r²SCAN predicts that orthorhombic CaYNi₄In₂ (Pmm2) has a plasma frequency of 3.72 eV, a rms Fermi velocity of 3.71 ×10⁵ m/s, a resistivity times mean free path of 14.6 ×10⁻¹⁶ Ω m², a lowest plasma frequency of 3.61 eV, a highest plasma frequency of 3.81 eV and a resistivity times mean free path along best axis of 13.3 ×10⁻¹⁶ Ω m².